transition-state theory on rev-vdW-DF2//r2SCAN+rVV10 run on methylated amorphous SiO2 (a model of SiOCH), with 2.8 Si-CH3 and 1.4 OH per nm², reaction O-H* + Ru(EtCp)2 → O-Ru(EtCp)* + EtCpH (Ru(EtCp)2 = bis(ethylcyclopentadienyl)ruthenium) at a full inhibitor layer of 1,3-dimethylimidazol-2-ylidene (bound by IMe + H* → C5H9N2*; 0.7 per nm²), 1.45 nm² cell, gas at 10 Pa (remark: not checked against measurements; one patch of a glass that a learned potential made; the slab may have a lower form; with estimated vibrations) finished: Arrhenius activation energy of the reaction from the adsorbed state at 250 °C = 2.15 eV, log10 of the rate constant from the adsorbed state in s⁻¹ at 250 °C = -7.5, log10 of the reverse rate constant in s⁻¹ at 250 °C = 6.4, Arrhenius-form activation energy for release of the gaseous product from the surface at 250 °C = 1.36 eV, base-10 logarithm of the product desorption rate constant in s⁻¹ at 250 °C = 6.1, log10 of the reaction probability at 250 °C = -19.2
transition-state theory on optB88-vdW//r2SCAN+rVV10 run on bare Ru(0001), reaction [C4H10O3P]H* + Hf(OtBu)4 → [C4H10O3P]Hf(OtBu)3* + tBuOH (Hf(OtBu)4 = tetrakis(tert-butoxo)hafnium) at a full inhibitor layer of butylphosphonic acid (bound by BuPO3H2 → PC4H10O3* + ½ H2; 5.7 per nm²), 1.57 nm² cell, gas at 10 Pa (remark: not checked against measurements; from a constrained structure, not a true saddle; its electronic state is in doubt; the reference layer relaxed to a lower form; with estimated vibrations) finished: Arrhenius activation energy of the reaction from the adsorbed state at 250 °C = 4.86 eV, log10 of the rate constant from the adsorbed state in s⁻¹ at 250 °C = -35.1, log10 of the reaction probability at 250 °C = -45.3
transition-state theory on optB88-vdW//r2SCAN+rVV10 run on amorphous HfO₂ with 6.7 OH per 100 Å² of surface, reaction O-H* + HfCp(NMe2)3 → O-Hf(C5H5)(NMe2)2* + HNMe2 (HfCp(NMe2)3 = (cyclopentadienyl)tris(dimethylamido)hafnium) at a full inhibitor layer of butanoic acid (bound by nPrCOOH + OH* → C4H7O2* + H2O; 5.0 per nm²), less one molecule per cell,, 1.19 nm² supercell, gas pressure 10 Pa (remark: not checked against measurements; a surface atom is drawn up, over an unknown barrier; an unconfirmed saddle; one patch of a glass that a learned potential made; with estimated vibrations) finished: Arrhenius activation energy of the reaction from the adsorbed state at 250 °C = 1.82 eV, log10 of the rate constant from the adsorbed state in s⁻¹ at 250 °C = -6.9, log10 of the reverse rate constant in s⁻¹ at 250 °C = 7.8, log10 of the reaction probability at 250 °C = -15.0
transition-state theory on rev-vdW-DF2//r2SCAN+rVV10 run on amorphous Si3N4 with 4.3 NH2 and 4.3 NH per nm², carrying the product of N-H* + Ru(C6H6)(chd) → N-Ru(C6H6)(chd·H)*, reaction Ru(C6H6)(chd·H)* + H2 → Ru(chd·H)(H2)* + C6H6 (with the co-reactant's H-H bond parted), 1.16 nm² supercell, gas pressure 10 Pa (remark: not checked against measurements; a lower path may exist; its edge-sharing tetrahedra may be unusually reactive; one patch of a glass that a learned potential made; the precursor's own reaction is doubtful; the slab has a lower form) finished: Arrhenius activation energy of the reaction from the adsorbed state at 250 °C = 0.51 eV, log10 of the rate constant from the adsorbed state in s⁻¹ at 250 °C = 6.4, log10 of the reverse rate constant in s⁻¹ at 250 °C = 6.1, log10 of the reaction probability at 250 °C = -6.2